## Co3MnLa2 (#63)
r2SCAN meta-GGA results
formation energy: 0.08 eV per atom

## Zn8PdCa3 (#166)
r2SCAN meta-GGA results
formation energy: -0.37 eV per atom

## Ga2Ti6N (#139)
r2SCAN meta-GGA results
formation energy: -0.74 eV per atom

## Pu2Tl2Br7 (#65)
r2SCAN+rVV10 results
formation energy: -1.56 eV per atom

## NpNaCl4 (#74)
r2SCAN+rVV10 results
formation energy: -2.28 eV per atom

## BaP2 (#12)
r2SCAN+rVV10 results
formation energy: -0.88 eV per atom

## CuPtTeO6 (C2/c)
r2SCAN meta-GGA results
formation energy: -0.80 eV per atom

## Cu2LaBaAs2 (#164)
r2SCAN meta-GGA results
formation energy: -0.98 eV per atom